HISS run on inverse Heusler Mn₂RuSn (F4̄3m), biaxially strained by -1% in the (111) plane finished: magnetic moment = 2.08 Bohr magnetons per atom
HSEsol run on HfV₃Ru₄ (P4/mmm) finished: magnetic moment = 0.37 Bohr magnetons per atom
r2SCAN-L run on TaMnCrS₆ (Cm) finished: magnetic moment = 0.67 Bohr magnetons per atom
N12 run on Mn4Fe2Si3Ge3 (Imm2) finished: magnetic moment = 0.85 Bohr magnetons per atom
optB88-vdW run on rutile molybdenum dioxide finished: magnetic moment = 0.65 Bohr magnetons per atom
DFT (r2SCAN) run on MgRuCoSi (F-43m), on the lattice of MgRuRhSi finished: magnetic moment = 0.00 Bohr magnetons per atom
DFT (r2SCAN) run on Pt₂CoNi (C2/m) finished: magnetic moment = 0.85 Bohr magnetons per atom
DFT (LDA) run on VAu7 (Fm-3m) finished: magnetic moment = 0.40 Bohr magnetons per atom
TM run on Sr2Fe2OS2H2 (I4/mmm) finished: magnetic moment = 0.84 Bohr magnetons per atom
HISS run on Sr2CoAuP2 (P-6m2) (remark: doubtful) finished: magnetic moment = 0.33 Bohr magnetons per atom
DFT (r2SCAN) run on CoMn (P4/mmm) finished: magnetic moment = 0.73 Bohr magnetons per atom
mTASK run on Mn₂OSe (I4̄2d) (remark: not the ground state) finished: magnetic moment = 2.50 Bohr magnetons per atom
SCAN+rVV10 run on Gd2AsO2 (I4/mmm) finished: magnetic moment = 2.78 Bohr magnetons per atom
DFT (r2SCAN) run on Mn₂Cd₂SSe₃ (R3m) (remark: not the ground state) finished: magnetic moment = 1.25 Bohr magnetons per atom
SCAN+rVV10 run on NiO (nickel(II) oxide) (Cmcm) finished: magnetic moment = 0.00 Bohr magnetons per atom
PBEsol+U run on ScSbNi₂O₆ (R3) (remark: not the ground state) finished: magnetic moment = 0.40 Bohr magnetons per atom
hybrid DFT (HSE06) run on Zr₃V₃C₅N (P4/mmm) finished: magnetic moment = 0.24 Bohr magnetons per atom
DFT (r2SCAN) run on Rh₂Ni₃ (Immm), biaxially strained by -1% in the (100) plane (remark: doubtful: two programs disagree under PBEsol) finished: magnetic moment = 0.90 Bohr magnetons per atom
DFT (LDA) run on V2Zn5Fe (C222), on the lattice of V2AlZn5 (remark: doubtful) finished: magnetic moment = 0.04 Bohr magnetons per atom
DFT (PBEsol) run on Li₃UO₄ (I4/mmm), uniaxial strain ε = +1% along [100] finished: magnetic moment = 0.12 Bohr magnetons per atom
DFT (PBEsol) run on Mn2CoZn (P4mm), -0.75% biaxial strain in the (100) plane (remark: doubtful) finished: magnetic moment = 0.36 Bohr magnetons per atom
rev-vdW-DF2+U run on CuMn₂As₂O₈ (P1̄) finished: magnetic moment = 0.85 Bohr magnetons per atom
hybrid DFT (HSE06) run on LiInMn₂Sn₂ (Imma) finished: magnetic moment = 1.38 Bohr magnetons per atom
hybrid DFT (HSE06) run on Mn2NiPt9 (P-3m1) finished: magnetic moment = 1.03 Bohr magnetons per atom